DFT results

4H-SiC (P63mc), P on Si's site next to interstitial F, 4H polytype, charge +1, spin 1/2, on the quasi-cubic site of Si, about C1 symmetry, nucleus: Si with 4 C at 1.86 to 1.90 Å, 1.9 Å from the atom with the most spin by DFT-HSE06 (remark: this charge is never the stable one; the isotropic part lacks core polarization) -> ²⁹Si HFC Axx (principal value of smallest magnitude) 12.6 MHz, intermediate-magnitude principal value of the ²⁹Si hyperfine tensor 12.9 MHz, largest-magnitude principal value of the ²⁹Si hyperfine tensor 14.9 MHz
clean Si0.75Ge0.25(001)-2×1, band of the Si-P stretch of PH2 bonded to Si (mixed with the motion of the slab's own bonds; one mode per cell) at the reacting site after the step PH3(g) → PH2* + H* (at the two atoms of one dimer (bare Si and bare Si)), 2.4 nm² surface cell by r²SCAN+rVV10 (remark: the product may have lower forms) -> harmonic vibrational wavenumber ν̃ 466 cm⁻¹
diamond cubic Si (Fd-3m), Au on Si's site next to interstitial vanadium (V, which isn't a vacancy), charge +1, spin 1/2, about C2v symmetry, nucleus: Si with 3 Si at 2.35 to 2.39 Å, 1 V at 2.43 Å and 1 Au at 2.46 Å, 2.43 Å from the atom with the most spin, mean of 2 alike by r²SCAN on HSE06 geometries (remark: the ground state is unsure; may be spin-contaminated) -> Voronoi atomic spin population ρ -0.106 electrons
clean (110) surface of InAs, reaction Ga(C2H5)3(g) → Ga(C2H5)2* + C2H5* (dissociative adsorption; Ga(C2H5)2 goes to the As atom and C2H5 to the In atom) at two bonded surface atoms (bare In and bare As), 1.57 nm² supercell by transition-state theory on r²SCAN+rVV10 (remark: this method missed its lab check on barriers; a higher saddle may lie on the way; a lower path may exist) -> log10 k_ads→TS (k in s⁻¹) at 400 °C 8.2, log10 k_ads→TS (k in s⁻¹) at 550 °C 8.9, log10 k_ads→TS (k in s⁻¹) at 700 °C 9.3
Ta on Si sites at the (211) twin boundary in C11b WSi2, one impurity atom per 0.85 nm² by DFT-r2SCAN (remark: not checked against measurements) -> Rice-Wang change in work of separation per solute atom, solute at its most stable site on either fracture surface (negative if embrittling) 0.70 eV, change in ideal work of separation per area, solute in its most stable free-surface site on either side 0.13 J/m2, free surface segregation energy E_seg (bulk WSi2 substitutional reference, solute in its lowest-energy site on either fracture surface, exothermic negative) -2.40 eV
silicon nitride wet-etch step in which water, aided by H2SO4, cleaves the Si-N bond of the model cluster SiF3-NHSiH3 in aqueous solution, 3 extra explicit H2O, [preassociated etchant] = 1 M, associative mechanism by PBE0-D3(BJ)/SMD//B3LYP-D4 (remark: this method missed its lab check) -> Gibbs free energy at 25 °C of adduct intermediate Int1 referenced to the infinitely separated reactants 37.8 kJ/mol, TS2 free energy referenced to the free reactants (H-transfer step, T = 25 °C) 35.9 kJ/mol, G(INT2, adduct) − G(separated reactants) at 25 °C -4.1 kJ/mol, ΔG(TS3) vs. separated reactants (Si–O formation, H transfer, 25 °C) 20.6 kJ/mol, Int3 adduct free energy vs. free reactants (25 °C) -14.3 kJ/mol
BN (P63/mmc, No. 194), layered hexagonal, shear on the (0001) plane toward [2-1-10], all other stress components held at zero by r²SCAN+rVV10 (remark: this method missed its lab check) -> theoretical strength in shear τth (first local maximum of the Cauchy stress) 0.41 GPa, normalized ideal shear strength τ_max/G 0.066
PH/Rh(100) by r²SCAN+rVV10//rev-vdW-DF2 (remark: the same calculation in rev-vdW-DF2 missed its lab check) -> formation energy with PH3(g) and H2(g) as reference states -3.43 eV
short-circuited IrO2(100)/Hf0.5Zr0.5O2(001)/IrO2(100) capacitor with a polar Pca2_1 film and O-terminated electrodes, 8 cation planes thick, ordered alloy, rutile IrO2 strained to fit the film, abrupt single-domain model, polarization counted from cubic fluorite, with 1 O removed for each outermost cation at its top interface, polarized toward the top interface, planes counted from the interface that the polarization points away from by r²SCAN+rVV10 (remark: not checked against measurements; some inner layers became tetragonal or distorted; an electrode reconstructed) -> local density of states at the Fermi energy in cation plane 1 0.046 per eV per cation, local density of states at the Fermi energy in cation plane 2 0.0029 per eV per cation, local density of states at the Fermi energy in cation plane 3 0.00032 per eV per cation, local density of states at the Fermi energy in cation plane 4 2.4e-05 per eV per cation, local density of states at the Fermi energy in cation plane 5 2e-05 per eV per cation, local density of states at the Fermi energy in cation plane 6 0.00026 per eV per cation
HfO4Zr (Pc, No. 7), W on the Hf site paired with Y on the Zr site, polar orthorhombic phase, Hf and Zr in alternate (001) planes, charge -1, spin 1, about C1 symmetry, nucleus: O with 1 W at 2.10 Å, 2 Zr at 2.15 to 2.30 Å and 1 Hf at 2.22 Å, 2.1 Å from the atom with the most spin by r²SCAN on HSE06 geometries -> Voronoi atomic spin population ρ 0.060 electrons
θ-TaN(0001), with a full layer of NH in the places of the next N, Cl atom (in Cl3H2NTa; bonded to Ta; accepting 2 H bonds from N; one of 3 alike) of the adsorbed product of the step N-TaCl4* + NH2 → N-TaCl3(NH2)* + Cl (earlier: TaCl5 binds at N-H and loses Cl as HCl), surface coverage 1.12 nm⁻² by PBEsol ΔSCF on r²SCAN+rVV10 geometries (remark: its lab check passed, but had no case like this; an idealized termination; the slab is probably too thin, so it may be 0.4 eV off; the product may have lower forms) -> BE(Cl 2p3/2) relative to the Fermi edge with single-line experimental calibration 198.86 eV
reaction Ir(hfac)(CO)2* + O* → Ir(hfac)(CO)* + CO2* on Ir(211), hfac: hexafluoroacetylacetonate by rev-vdW-DF2 (remark: this method missed its lab check; only an estimate, as no saddle converged) -> reaction barrier referenced to the separately adsorbed reactants 1.86 eV